Computed values

1. hydroxylated α-Al2O3(0001) slab bearing 15.3 bridge-bonded OH per nm², etch step *Al + *OH + HF(g) + HF(g) → *Al-F + HF(g) + H2O(g) (HF turning OH into H2O, with a second HF as the proton's relay), lateral cell area of 1.37 nm²: r²SCAN+rVV10 (remark: not checked against measurements; a surface atom is also pulled from its site) energy of reaction between the separated reactants and the separated products 1.73 eV, energy of the adsorbed products relative to the separated reactants, before desorption -0.58 eV
2. reaction Al(iPr-amd)Cl2* → Al(iPr-amd)Cl* + Cl* on Al/Cu-terminated η2-CuAl(001) (axes b < c < a), iPr-amd: N,N'-diisopropylacetamidinate: rev-vdW-DF2 (remark: this method puts whole depositions too far uphill) energy change of the surface reaction, each species adsorbed on its own -0.51 eV
3. AlH(CH3)2* → AlH(CH3)* + CH3* on the (110) face of NiAl, Al/Ni-terminated, with 7.5 Cl nm⁻² preadsorbed, simulation cell of 0.94 nm² in the surface plane: RPBE//rev-vdW-DF2 (remark: this method puts whole depositions too far uphill; the layer rearranges into a higher form than its reference, and a lower one may exist) energy change of the surface reaction, each species adsorbed on its own -0.44 eV
4. AlCl2* + CuI* -> AlCl2I* + Cu* on Al/Cu-terminated θ CuAl2 (101): RPBE//rev-vdW-DF2 (remark: this method puts whole depositions too far uphill) energy change of the surface reaction, each species adsorbed on its own 0.02 eV
5. low-k organosilicate glass (SiCOH) with a 1:1 CH3:Si ratio (Si22C22O33H66 supercell), reaction Si-CH3 + HBr → Si-Br + CH4 of one molecule with one Si-CH3 bond, single typical site: bond length 1.84 Å, Si under attack with 3 O and 1 C neighbors, departing C with 3 H and 1 Si neighbors and angles to the bond of 109°, 112° and 112°: PBE0-D3(BJ) on r²SCAN+rVV10 geometries (remark: the same calculation in r2SCAN+rVV10 missed its lab check on reaction energies; the glass is a bond-switching model) final-state energy relative to the free reactant molecule and pristine glass (by-product in the gas phase, negative if exoergic) -1.00 eV
6. decomposition of adsorbed MoO2(CH3)I to adsorbed MoO2I and adsorbed CH3 on the Mo(111) surface: r²SCAN+rVV10//rev-vdW-DF2 (remark: this method puts whole depositions too far uphill; a pose with a barely broken bond is lower) energy change of the surface reaction, each species adsorbed on its own -0.34 eV
7. reaction Zr(MeCp)2* + H* → Zr(MeCp)* + MeCpH* on Si-terminated ZrSi2(021) (axes c < a < b), MeCpH: 1-methylcyclopentadiene: optB88-vdW//rev-vdW-DF2 (remark: this method puts whole depositions too far uphill) energy change of the surface reaction, each species adsorbed on its own -0.10 eV
8. HCHO* → HCO* + H* step on the (0001) facet of Ru precovered with 1.3 COD per nm², 1.59 nm² cell, cod: 1,5-cyclooctadiene: rev-vdW-DF2 (remark: not checked against measurements) energy change of the surface reaction, each species adsorbed on its own -0.39 eV